Na2NiP2 [Cmcm, no. 63] by r2SCAN -> calculated Kane parameter Ep for the transition across the lowest direct bandgap 1.88 eV, calculated offset of the absorption edge above Eg 0.23 eV